transition-state theory on optB88-vdW//r²SCAN+rVV10 (no better than guessing on published processes) run on bare NiSi(010), in the setting Pnma, whose b is the shortest axis versus amorphous SiO2 with 4.1 OH per nm², initial uptake of tricarbonyl(trimethylenemethane)ruthenium with no inhibitor, precursor at 10 Pa (remark: r2SCAN+rVV10 missed its lab check on sticking probabilities; first steps on ideal surfaces, not a film's selectivity; one patch of a glass that a learned potential made; the limits are for a further step that takes 1 s or no time; the reference surface relaxed to a lower form; the slab has a lower form; this approach missed its lab check on selectivity; uptake on NiSi(010) may be too high) finished: lower limit of log10 of the uptake rate on NiSi(010) over that on SiO2 (250 °C) = 1.8, lower limit of log10 of the uptake rate on NiSi(010) over that on SiO2 (350 °C) = -0.8, upper limit of log10 of the uptake rate on NiSi(010) over that on SiO2 (250 °C) = 6.9, upper limit of log10 of the uptake rate on NiSi(010) over that on SiO2 (350 °C) = 8.7